compound; space group; case; functional; remark; result
Pd3Pt2NiGe3; Pm; Ir substituting for Pt (4-fold site), 1 in 8; DFT-HSE06; -; density of states within about 0.4 eV of the Fermi level 0.215 states/eV per atom
TiTa8; I4/mmm, #139; (1 0 0) face, 19.6 Å slab; HSEsol; -; density of states within about 0.2 eV of the Fermi level 1.046 states/eV per atom
LaZn2GaGe; Imm2; -; DFT-PBEsol; -; volume 19.1 Å³/atom
LiSnBr3; -; neutral Sn vacancy in a sheet, 20-atom cell; r2SCAN+D3(BJ); doubtful; ionization energy 6.28 eV